Q: What does r2SCAN+rVV10 give for P-62m Pd2Ge(10-10) on a Fm-3m SrS(100) substrate?
A: The shortest interfacial contact distance is 2.53 angstrom and the interface dipole Δ is 1.67 eV.

Task: estimate the r2SCAN+rVV10 result for P63/mmc Ti3Al(0001) on a P-3m1 Sm2O2S(0001) substrate.
Answer: shortest interfacial contact distance 1.95 angstrom and interface dipole Δ 1.63 eV